First-principles data

r2SCAN+rVV10 shifted to the HSE06 gap gives Zn2AsI (I-42d) a theoretical onset above band gap of 0.05 eV, an onset of direct absorption at 10 per μm of 3.34 eV, a direct absorption at 589 nm of 0.00 per μm and an efficiency of an ideal solar cell 0.5 μm thick by direct absorption of 14.7 %.